{"formula": "Si(100)-(2×1), with one H on each dimer atom, after adding 5.1 HF per nm²", "case": "one impact of a neutral 25 eV Ar atom, incident along the normal, aimed at a point 0.1 Å from the highest Si atom, on a line that passes 1.17 Å from H 1.0 Å above the top and 1.29 Å from H 0.5 Å above the top, slab at 0 K, depths below the host's highest atom, negative above it", "xc": "r²SCAN molecular dynamics", "remark": "one trajectory, not a mean", "depth of the incident particle at 1.2 fs [angstrom]": -3.77, "depth of the incident particle at 7.1 fs [angstrom]": -3.13, "depth of the incident particle at 13.1 fs [angstrom]": -2.48, "depth of the incident particle at 19.1 fs [angstrom]": -1.86, "depth of the incident particle at 25.9 fs [angstrom]": -1.30, "depth of the incident particle at 27.2 fs [angstrom]": -1.23}